DFT results

An O atom (bonded to 2 In and 2 Zn; 2.83 Å from the defect) at an O vacancy holding one H (charge +1; as H on metal; the missing O was bonded to 1 In and 3 Zn; nearest metals Zn at 2.1 Å, Zn at 2.2 Å, Zn at 2.4 Å, In at 2.4 Å and Zn at 3.1 Å) in amorphous indium zinc oxide with an atomic In:Zn ratio of 1:5 was studied in HSE06 on r2SCAN geometries (remark: such values missed their lab check; a learned potential made the glass), where its quadrupole coupling C_Q of ¹⁷O equals 1.67 MHz.
An O atom (of a hydroxyl; neighbours Zn at 2.02 Å (which has 5 O), In at 2.33 Å (5 O), In at 2.33 Å (5 O); H at 0.991 Å; 0.99 Å from the defect) at interstitial H (charge -1; as a hydroxyl; nearest metals Zn at 2.5 Å, In at 2.7 Å, In at 2.8 Å, In at 3.0 Å and Zn at 3.1 Å) in amorphous phase of In-Ga-Zn-O with 2:1:2 cation stoichiometry was studied in HSE06 on r2SCAN geometries (remark: such values missed their lab check; a learned potential made the glass; metals trap two of the electrons, and in HSE06 such forms are almost never as stable as charge +1; includes a lasting rearrangement of the glass), where its quadrupole coupling C_Q of ¹⁷O equals -4.93 MHz and its field-gradient asymmetry η equals 0.50.
Within LAK on r2SCAN geometries, an O atom (bonded to 3 Ga; 3.88 Å from the defect) at an O vacancy holding one H (charge -1; as H on metal; the missing O was bonded to 1 In and 3 Ga; nearest metals Ga at 1.4 Å, Ga at 2.0 Å, Ga at 2.3 Å, In at 3.1 Å and Ga at 3.3 Å) in amorphous indium gallium oxide with an atomic In:Ga ratio of 1:2 (remark: such values missed their lab check; a learned potential made the glass; metals trap two of the electrons, and in HSE06 such forms are almost never as stable as charge +1) is found to have a quadrupole coupling C_Q of ¹⁷O of -3.10 MHz.
Within HSE06 on r2SCAN geometries, an O atom (bonded to 2 Ga and 1 Zn; 2.77 Å from the defect) at an O vacancy holding one H (charge -1; as H on metal; the missing O was bonded to 3 Ga; nearest metals Ga at 1.5 Å, Ga at 1.5 Å, Ga at 1.8 Å, Ga at 3.3 Å and Ga at 3.5 Å) in amorphous gallium zinc oxide with an atomic Ga:Zn ratio of 5:1 (remark: such values missed their lab check; a learned potential made the glass; metals trap two of the electrons) is found to have a quadrupole coupling C_Q of ¹⁷O of 5.67 MHz.
Within DFT (r2SCAN), an O atom (of a hydroxyl; neighbours Ga at 1.88 Å (which has 4 O), Zn at 1.94 Å (4 O); H at 0.981 Å; 0.98 Å from the defect) at interstitial H (charge +1; as a hydroxyl; nearest metals Zn at 2.3 Å, Zn at 2.3 Å, Ga at 2.4 Å, Zn at 2.5 Å and Ga at 3.0 Å) in amorphous Ga-Zn oxide (Ga:Zn = 1:1) (remark: such values missed their lab check; a learned potential made the glass) is found to have a quadrupole coupling C_Q of ¹⁷O of 6.41 MHz and a field-gradient asymmetry η of 0.75.
Within LAK on r2SCAN geometries, an O atom (bonded to 3 Ga; 2.72 Å from the defect) at interstitial H (charge +1; as a hydroxyl; nearest metals Ga at 2.4 Å, Ga at 2.5 Å, Ga at 2.6 Å, In at 2.8 Å and Ga at 2.8 Å) in amorphous indium gallium oxide with an atomic In:Ga ratio of 1:5 (remark: such values missed their lab check; a learned potential made the glass) is found to have a quadrupole coupling C_Q of ¹⁷O of 5.23 MHz.
Within HSE06 on r2SCAN geometries, an O atom (bonded to 1 In, 1 Ga and 1 Zn; 3.62 Å from the defect) at an O vacancy holding one H (charge -1; as H on metal; the missing O was bonded to 1 In and 2 Zn; nearest metals Zn at 1.6 Å, Zn at 1.8 Å, In at 1.8 Å, In at 2.8 Å and Zn at 2.8 Å) in amorphous In-Ga-Zn oxide (In:Ga:Zn = 1:1:4) (remark: such values missed their lab check; a learned potential made the glass; metals trap two of the electrons, and in HSE06 such forms are almost never as stable as charge +1; the sign means little, as η is near 1) is found to have a quadrupole coupling C_Q of ¹⁷O of 4.76 MHz.
An O atom (bonded to 1 In, 1 Ga and 2 Zn; to 1 In, 1 Ga and 1 Zn without the defect; 3.22 Å from the defect) at an O vacancy holding one H (charge -1; as H on metal; the missing O was bonded to 1 In, 1 Ga and 2 Zn; nearest metals Zn at 1.5 Å, Ga at 1.7 Å, Zn at 2.0 Å, In at 2.6 Å and Ga at 3.5 Å) in amorphous phase of In-Ga-Zn-O with 1:3:6 cation stoichiometry was studied in LAK on r2SCAN geometries (remark: such values missed their lab check; a learned potential made the glass; metals trap two of the electrons, and in HSE06 such forms are almost never as stable as charge +1), where its quadrupole coupling C_Q of ¹⁷O equals 3.15 MHz.
Within DFT (r2SCAN), an O atom (bonded to 1 In and 2 Ga; to 2 In and 1 Ga without the defect; 3.23 Å from the defect) at an O vacancy (charge +2; the missing O was bonded to 2 In, 1 Ga and 1 Zn; nearest metals Ga at 2.1 Å, In at 2.3 Å, Zn at 2.6 Å, In at 3.1 Å and Zn at 3.3 Å) in amorphous In-Ga-Zn oxide (In:Ga:Zn = 1:2:1) (remark: such values missed their lab check; a learned potential made the glass) is found to have a quadrupole coupling C_Q of ¹⁷O of -4.80 MHz and a field-gradient asymmetry η of 0.82.
An O atom (bonded to 2 In and 2 Zn; 2.93 Å from the defect) at an O vacancy holding one H (charge +1; as H on metal; the missing O was bonded to 4 In; nearest metals In at 2.1 Å, In at 2.2 Å, In at 2.4 Å, In at 2.8 Å and Zn at 3.7 Å) in amorphous indium zinc oxide with an atomic In:Zn ratio of 2:1 was studied in DFT (r2SCAN) (remark: such values missed their lab check; a learned potential made the glass; the structure isn't a minimum in HSE06), where its quadrupole coupling C_Q of ¹⁷O equals 4.00 MHz and its field-gradient asymmetry η equals 0.41.
Within HSE06 on r2SCAN geometries, an O atom (bonded to 3 In; 2.83 Å from the defect) at interstitial H (charge -1; as a hydroxyl; nearest metals Ga at 2.3 Å, In at 2.7 Å, In at 2.8 Å, In at 2.9 Å and In at 3.1 Å) in amorphous indium gallium oxide with an atomic In:Ga ratio of 3:1 (remark: such values missed their lab check; a learned potential made the glass; metals trap two of the electrons, and in HSE06 such forms are almost never as stable as charge +1; includes a lasting rearrangement of the glass) is found to have a quadrupole coupling C_Q of ¹⁷O of 5.89 MHz.
An O atom (bonded to 3 In and 1 Ga; 3.13 Å from the defect) at an O vacancy holding one H (charge -1; as H on metal; the missing O was bonded to 2 In and 2 Zn; nearest metals Zn at 1.7 Å, Zn at 1.9 Å, In at 2.4 Å, Zn at 2.5 Å and Ga at 3.2 Å) in amorphous phase of In-Ga-Zn-O with 3:1:1 cation stoichiometry was studied in DFT (r2SCAN) (remark: such values missed their lab check; a learned potential made the glass; it may ionize in a larger cell; metals trap two of the electrons, and in HSE06 such forms are almost never as stable as charge +1; includes a lasting rearrangement of the glass; the sign means little, as η is near 1), where its quadrupole coupling C_Q of ¹⁷O equals 2.74 MHz and its field-gradient asymmetry η equals 0.98.
Within LAK on r2SCAN geometries, an O atom (bonded to 3 In and 1 Ga; 2.69 Å from the defect) at interstitial H (charge -1; as a hydroxyl; nearest metals Ga at 2.4 Å, In at 2.5 Å, Ga at 2.5 Å, Zn at 2.6 Å and Zn at 2.6 Å) in amorphous In-Ga-Zn oxide (In:Ga:Zn = 5:1:6) (remark: such values missed their lab check; a learned potential made the glass; it may ionize in a larger cell; metals trap two of the electrons, and in HSE06 such forms are almost never as stable as charge +1; includes a lasting rearrangement of the glass) is found to have a quadrupole coupling C_Q of ¹⁷O of 1.84 MHz.
An O atom (bonded to 3 Ga; 3.78 Å from the defect) at an O vacancy holding two H (charge +2; as one H on metal and a hydroxyl; the missing O was bonded to 3 In and 1 Ga; nearest metals In at 2.0 Å, In at 2.2 Å, Ga at 2.4 Å, In at 2.8 Å and In at 3.8 Å) in amorphous indium gallium oxide with an atomic In:Ga ratio of 1:1 was studied in HSE06 on r2SCAN geometries (remark: such values missed their lab check; a learned potential made the glass), where its quadrupole coupling C_Q of ¹⁷O equals 5.49 MHz.
Within r2SCAN with semicore states, an O atom (bonded to 4 Zn at 1.91 to 2.03 Å) in amorphous gallium zinc oxide with an atomic Ga:Zn ratio of 1:5 (defect-free quenched configuration #3) (remark: such values missed their lab check; a learned potential made the glass; the sign means little, as η is near 1) is found to have a quadrupole coupling C_Q of ¹⁷O of 2.12 MHz.
Within HSE06 on r2SCAN geometries, an O atom (bonded to 3 In and 1 Zn; 2.89 Å from the defect) at interstitial H (charge -1; as H on metal; nearest metals In at 1.8 Å, Ga at 2.4 Å, Ga at 2.9 Å, In at 2.9 Å and Zn at 3.0 Å) in amorphous phase of In-Ga-Zn-O with 3:2:1 cation stoichiometry (remark: such values missed their lab check; a learned potential made the glass; usually not the lowest form at this charge) is found to have a quadrupole coupling C_Q of ¹⁷O of 4.53 MHz.
An O atom (bonded to 3 Ga; 3.01 Å from the defect) at an O vacancy (charge 0; the missing O was bonded to 3 Ga; nearest metals Ga at 1.4 Å, Ga at 1.5 Å, Ga at 2.8 Å, Ga at 3.2 Å and Ga at 3.3 Å) in a-Ga2O3 was studied in LAK on r2SCAN geometries (remark: such values missed their lab check; a learned potential made the glass), where its quadrupole coupling C_Q of ¹⁷O equals 4.24 MHz.
Within HSE06 on r2SCAN geometries, an O atom (of a hydroxyl; neighbours In at 2.26 Å (which has 5 O), In at 2.27 Å (6 O), In at 2.37 Å (6 O); H at 0.978 Å; 0.98 Å from the defect) at interstitial H (charge +1; as a hydroxyl; nearest metals In at 2.6 Å, In at 2.7 Å, In at 2.7 Å, In at 2.8 Å and In at 2.9 Å) in amorphous In-Zn oxide (In:Zn = 1:1) (remark: such values missed their lab check; a learned potential made the glass) is found to have a quadrupole coupling C_Q of ¹⁷O of -5.41 MHz and a field-gradient asymmetry η of 0.45.
An O atom (bonded to 3 In and 1 Zn; 2.66 Å from the defect) at interstitial H (charge +1; as a hydroxyl; nearest metals Zn at 2.4 Å, In at 2.6 Å, In at 2.7 Å, Zn at 2.9 Å and Zn at 3.0 Å) in amorphous In-Ga-Zn oxide (In:Ga:Zn = 1:1:2) was studied in HSE06 on r2SCAN geometries (remark: such values missed their lab check; a learned potential made the glass), where its quadrupole coupling C_Q of ¹⁷O equals 2.55 MHz.
An O atom (bonded to 4 In; 3.04 Å from the defect) at an O vacancy (charge +2; the missing O was bonded to 3 In; nearest metals In at 1.9 Å, In at 2.1 Å, In at 3.0 Å, In at 3.6 Å and In at 3.7 Å) in amorphous indium zinc oxide with an atomic In:Zn ratio of 5:1 was studied in LAK on r2SCAN geometries (remark: such values missed their lab check; a learned potential made the glass; includes a lasting rearrangement of the glass; the sign means little, as η is near 1), where its quadrupole coupling C_Q of ¹⁷O equals -2.92 MHz.
An O atom (bonded to 2 Ga and 1 Zn; 3.92 Å from the defect) at interstitial H (charge -1; as a hydroxyl; nearest metals Ga at 2.5 Å, Zn at 2.5 Å, Zn at 2.5 Å, Zn at 2.6 Å and Ga at 2.7 Å) in amorphous gallium zinc oxide with an atomic Ga:Zn ratio of 2:1 was studied in DFT (r2SCAN) (remark: such values missed their lab check; a learned potential made the glass; metals trap two of the electrons; includes a lasting rearrangement of the glass), where its quadrupole coupling C_Q of ¹⁷O equals 5.59 MHz and its field-gradient asymmetry η equals 0.72.
Within DFT (r2SCAN), an O atom (bonded to 1 In and 3 Ga; 2.48 Å from the defect) at an O vacancy holding one H (charge -1; as H on metal; the missing O was bonded to 1 In, 1 Ga and 2 Zn; nearest metals Zn at 1.9 Å, Zn at 2.0 Å, Ga at 2.2 Å, In at 2.2 Å and Ga at 3.4 Å) in amorphous In-Ga-Zn oxide (In:Ga:Zn = 1:4:1) (remark: such values missed their lab check; a learned potential made the glass; metals trap two of the electrons, and in HSE06 such forms are almost never as stable as charge +1; includes a lasting rearrangement of the glass) is found to have a quadrupole coupling C_Q of ¹⁷O of 4.23 MHz and a field-gradient asymmetry η of 0.42.
Within r2SCAN with semicore states, an O atom (bonded to 2 In and 2 Ga at 1.94 to 2.36 Å) in amorphous indium gallium oxide with an atomic In:Ga ratio of 2:1 (defect-free quenched configuration #4) (remark: such values missed their lab check; a learned potential made the glass; the sign means little, as η is near 1) is found to have a quadrupole coupling C_Q of ¹⁷O of 2.67 MHz.
Within LAK on r2SCAN geometries, an O atom (bonded to 2 In, 1 Ga and 1 Zn; 2.97 Å from the defect) at an O vacancy (charge +2; the missing O was bonded to 1 In and 2 Ga; nearest metals Ga at 2.2 Å, In at 2.2 Å, Ga at 2.8 Å, Zn at 3.0 Å and In at 3.1 Å) in amorphous phase of In-Ga-Zn-O with 2:3:1 cation stoichiometry (remark: such values missed their lab check; a learned potential made the glass) is found to have a quadrupole coupling C_Q of ¹⁷O of -3.31 MHz.